DFT results

Calculations on gaseous GeCl2(CO) (name: carbonyldichlorogermanium) with ωB97M-V//ωB97X-D3(BJ) yield an energy of the optimised anion (weakly bound fragments) relative to the anion at the neutral geometry of -0.86 eV.